Simulation summary

crystal & symmetry & case & theory & remark & result \\
\hline
Li2TiMoO6 & R3 & +3% biaxial strain in the (11-20) plane, other dimensions held & GGA-PBE & - & mean NN distance 1.867 Å; shortest Mo–neighbor distance in the first coordination shell 1.791 Å; longest Mo bond length in the first coordination shell 1.803 Å \\
rhombohedral O8SiSn3 & R-3 & uniaxial [11-20] strain of +3% & GGA-PBE & - & atomic volume 10.6 Å³ per atom \\
monoclinic CdSSeZn & Pm & uniaxial [010] strain of -2% & r²SCAN & - & atomic volume 23.8 Å³ per atom \\
monoclinic NiPd2PtSi4 & Pm & - & GGA-PBEsol & - & ΔHf -0.64 eV/atom \\
orthorhombic sodium bismuth sulfide (NaBiS2) & Cmmm & - & GGA-PBE & - & E − E(Fdd2 ordering) -11.98 meV per atom \\
tetragonal sodium disilicate (Na2Si2O5) & P4/mmm & under biaxial strain of -1% in the (100) plane & MACE-MPA-0+D3(BJ) (machine-learned potential) & - & strain energy 0.769 meV per atom; average in-plane stress (σxx + σyy)/2 (tensile > 0) -1.379 GPa \\
trigonal Mn2O6ScY & P-3m1 & - & MACE-MPA-0 (machine-learned potential) & not the ground state & isotropic shear modulus μ (Hill approximation) 66.58 GPa; Young's modulus E in the Hill approximation 174.9 GPa; c11 226.1 GPa; c12 131.2 GPa; c13 115.6 GPa; c33 229.2 GPa \\
cubic bismuth trichloride (BiCl3) & Pm-3m & under biaxial strain of -2% in the (001) plane & GGA-PBEsol & doubtful & lowest zone-centre optic mode frequency (negative when imaginary) -49.69 cm⁻¹ \\
trigonal Ge5S4Se6 & P-3m1 & under biaxial strain of +3.6% in the (0001) plane & DFT-LDA & - & atomic volume 20.2 Å³ per atom \\
cubic BiCuI6K2 & Fm-3m & - & r2SCAN+D3(BJ) & - & directionally averaged hole effective mass (harmonic mean) 0.344 m_0 \\
AgNiSn & I4/mmm & - & r²SCAN & - & atomic volume 16.8 Å³ per atom \\
CsCl-type LaHg & Pm-3m & - & CHGNet 0.3.0 (machine-learned potential) & without LO-TO splitting & maximum zone-center phonon frequency (no LO-TO splitting) 65 cm⁻¹ \\